Calculated properties

We ran PET-OMAD-S (machine-learned potential) on GeSi3 (R3m) (at 1 GPa) and found that its lowest zone-centre optic mode frequency (negative when imaginary) is 82.27 cm^-1. We ran GGA-PBEsol on tetragonal Hg2SSe (P-4m2) (-0.5% [001] uniaxial strain) and found that its lowest zone-centre optic mode frequency (negative when imaginary) is 19.32 cm^-1. When cubic stannic sulfide (Fd-3m) (-0.5% biaxial strain parallel to (001)) is calculated with GGA-PBE, the lowest zone-centre optic mode frequency (negative when imaginary) is 59.38 cm^-1. When orthorhombic Ga2AlSb3 (Imm2) is calculated with MACE-MPA-0 (machine-learned potential), the lowest zone-centre optic mode frequency (negative when imaginary) is 59.43 cm^-1. We ran MACE-MPA-0 (machine-learned potential) on AlB2N2P (P3m1) and found that its lowest zone-centre optic mode frequency (negative when imaginary) is 182.2 cm^-1. When 4H-elemental silicon (P6_3/mmc) is calculated with Tersoff (force field), the lowest zone-centre optic mode frequency (negative when imaginary) is 107.7 cm^-1. We ran MACE-MPA-0 (machine-learned potential) on tetragonal Zn4HgS5 (I-4m2) and found that its lowest zone-centre optic mode frequency (negative when imaginary) is 33.34 cm^-1. When AlTaO4 (I-4m2) is calculated with MACE-MPA-0 (machine-learned potential), the lowest zone-centre optic mode frequency (negative when imaginary) is 158.8 cm^-1. When tetragonal GaBSb2 (P-4m2) is calculated with GGA-PBEsol, the lowest zone-centre optic mode frequency (negative when imaginary) is 70.00 cm^-1. When cubic barium titanium oxide (Pm-3m) (lattice fixed to that of SrTiO3) is calculated with r²SCAN, the lowest zone-centre optic mode frequency (negative when imaginary) is 115.3 cm^-1. We ran r²SCAN on LaCu2In (Fm-3m) and found that its lowest zone-centre optic mode frequency (negative when imaginary) is 78.86 cm^-1. When Hf2SiGeO8 (Pmmm) is calculated with MACE-MPA-0 (machine-learned potential), the lowest zone-centre optic mode frequency (negative when imaginary) is -76.75 cm^-1. We ran LDA on WMoSe4 (P-6m2) and found that its lowest zone-centre optic mode frequency (negative when imaginary) is 27.29 cm^-1. We ran SevenNet-0 (machine-learned potential) on a 2D sheet of Mo2SSe3 (+2% uniaxial strain along the shortest lattice vector) and found that its lowest zone-centre optic mode frequency (negative when imaginary) is 77.44 cm^-1. We ran rigid-ion Morse (force field) on monoclinic MgZn3O4 (Cm) (+1.2% biaxial strain parallel to (100)) and found that its lowest zone-centre optic mode frequency (negative when imaginary) is 116.5 cm^-1. We ran Stillinger-Weber (force field) on rhombohedral ZnHgSTe (R3m) and found that its lowest zone-centre optic mode frequency (negative when imaginary) is 60.00 cm^-1. When SrPbTi2O6 (P4/mmm) (+2.25% biaxial strain in the (001) plane) is calculated with GGA-PBEsol, the lowest zone-centre optic mode frequency (negative when imaginary) is -214.9 cm^-1. We ran PET-MAD-S 1.6 (machine-learned potential) on orthorhombic BaLaCd10 (Pmmm) and found that its lowest zone-centre optic mode frequency (negative when imaginary) is 31.70 cm^-1. When hexagonal MgBi (P-6m2) (+1% biaxial strain parallel to (0001)) is calculated with LDA, the lowest zone-centre optic mode frequency (negative when imaginary) is 121.6 cm^-1. We ran GGA-PBEsol on rhombohedral MgZn3Se4 (R3m) and found that its lowest zone-centre optic mode frequency (negative when imaginary) is 40.31 cm^-1. When PbAlS2F (P4/mmm) is calculated with GGA-PBEsol (remark: doubtful), the lowest zone-centre optic mode frequency (negative when imaginary) is 13.24 cm^-1. We ran GGA-PBEsol on L10 VIr (P4/mmm) (-0.75% biaxial strain in the (001) plane) and found that its lowest zone-centre optic mode frequency (negative when imaginary) is 182.2 cm^-1. We ran GGA-PBE on HfSn3S8 (R-3m) and found that its lowest zone-centre optic mode frequency (negative when imaginary) is 30.69 cm^-1. When zincblende boron monophosphide (+3% [111] uniaxial strain, lateral dimensions fixed) is calculated with GGA-PBE, the lowest zone-centre optic mode frequency (negative when imaginary) is 751.8 cm^-1.